Simulation summary

amorphous-phase TiSi2O6, one N2 molecule, at one cell's bottleneck, in a ring of 2 Ti, 4 Si and 6 O atoms, centred 1.89 Å from the nearest atom of the undisturbed glass, closest contact N to O 2.52 Å, at the transition state
functional: r²SCAN+rVV10
remark: a learned potential made the glass
highest harmonic frequency from the guest-only partial Hessian: 2470 cm⁻¹
2nd highest harmonic normal-mode frequency of the gas species with the glass network fixed: 320 cm⁻¹
3rd highest harmonic vibrational wavenumber of the guest in the rigid glass: 280 cm⁻¹
4th largest harmonic wavenumber of the guest species with the host immobilized: 220 cm⁻¹
5th largest harmonic wavenumber of the guest species with the host immobilized: 170 cm⁻¹

boron-doped amorphous silica (4 B per 15 Si, Si30B8O72 supercell), one CO2 molecule, at one cell's bottleneck, in a ring of 6 Si, 1 B and 7 O atoms, centred 1.88 Å from the nearest atom of the undisturbed glass, closest contact C to O 2.43 Å, at the transition state
functional: r²SCAN+rVV10
remark: the glass is a bond-switching model
highest harmonic frequency from the guest-only partial Hessian: 2400 cm⁻¹
2nd highest harmonic normal-mode frequency of the gas species with the glass network fixed: 1340 cm⁻¹
3rd highest harmonic vibrational wavenumber of the guest in the rigid glass: 620 cm⁻¹
4th largest harmonic wavenumber of the guest species with the host immobilized: 620 cm⁻¹
5th largest harmonic wavenumber of the guest species with the host immobilized: 280 cm⁻¹
6th largest harmonic wavenumber of the guest species with the host immobilized: 270 cm⁻¹